GaCs₆Sb₃ (space group #11)
functional: r2SCAN+rVV10
net magnetic moment: 0.00 μB/atom

In₃Fe₅O₁₂ (space group #194)
functional: r2SCAN+U
net magnetic moment: 0.00 μB/atom

ZrY₂N₂S₂ (space group #11)
functional: r2SCAN+rVV10
net magnetic moment: 0.00 μB/atom

Pd₂Ni (space group #62)
functional: r2SCAN
net magnetic moment: 0.54 μB/atom

Al₂S₃ (space group #122)
functional: r2SCAN
net magnetic moment: 0.00 μB/atom

Mn3Ir4Ga (space group P-6m2)
functional: r2SCAN
net magnetic moment: 0.00 μB/atom

NiAs-type TiSe (space group P63/mmc)
functional: r2SCAN
net magnetic moment: 0.00 μB/atom

MgPdCu (space group Ama2)
functional: r2SCAN
net magnetic moment: 0.00 μB/atom

TiCu3Si3 (space group Cmcm)
functional: r2SCAN
net magnetic moment: 0.00 μB/atom

SrIr2O5 (space group Pbcm)
functional: r2SCAN
remark: the magnetic order is undecided
net magnetic moment: 0.15 μB/atom

WScP₂ (space group #143)
functional: r2SCAN+rVV10
net magnetic moment: 0.00 μB/atom

Li5BiO (space group Pna21)
functional: r2SCAN+rVV10
net magnetic moment: 0.00 μB/atom

TaCoZn₃N₄ (space group #6)
functional: r2SCAN
remark: the magnetic order is undecided
net magnetic moment: 0.15 μB/atom

NaFe2Cl8 (space group C2/m)
functional: r2SCAN+U+rVV10
net magnetic moment: 0.00 μB/atom

Sc3GaO4 (space group R3)
functional: r2SCAN
net magnetic moment: 0.01 μB/atom

Ti₃BO (space group #62)
functional: r2SCAN
remark: the magnetic order is undecided
net magnetic moment: 0.10 μB/atom

Al₄Fe₂Zn₃Te₁₂ (space group #121)
functional: r2SCAN+rVV10
net magnetic moment: 0.00 μB/atom

WZr (space group #166)
functional: r2SCAN
remark: the magnetic order is undecided
net magnetic moment: 0.04 μB/atom

KBiScOsO6 (space group R3)
functional: HSE06
net magnetic moment: 0.00 μB/atom

Fe₄GeSi₃ (space group #146)
functional: r2SCAN
net magnetic moment: 0.00 μB/atom

Ga₂FeO₄ (space group #74)
functional: r2SCAN+U
net magnetic moment: 0.00 μB/atom

ReSc₂ (space group #140)
functional: r2SCAN
remark: the magnetic order is undecided
net magnetic moment: 0.10 μB/atom

Al₅Mo₃Ti₂ (space group #65)
functional: r2SCAN
net magnetic moment: 0.00 μB/atom

RuInNiLaO₆ (space group #129)
functional: r2SCAN+U
remark: the magnetic order is undecided
net magnetic moment: 0.00 μB/atom

CuMgAlTe3 (space group P222)
functional: r2SCAN+rVV10
net magnetic moment: 0.00 μB/atom

CON₂S₂ (space group #15)
functional: HSE06+D3
net magnetic moment: 0.00 μB/atom

V₂NiO₅ (space group #63)
functional: r2SCAN+U
net magnetic moment: 0.00 μB/atom

Na4CaSI4 (space group I4/mmm)
functional: r2SCAN
net magnetic moment: 0.00 μB/atom

SrCoPd (space group P4/nmm)
functional: r2SCAN
net magnetic moment: 0.00 μB/atom

Nb₂MgSi (space group #140)
functional: r2SCAN
net magnetic moment: 0.00 μB/atom

Li3Ba2SrBi3 (space group P63/mcm)
functional: r2SCAN+rVV10
net magnetic moment: 0.00 μB/atom

AlV2O4 (space group I41md)
functional: r2SCANh
net magnetic moment: 0.00 μB/atom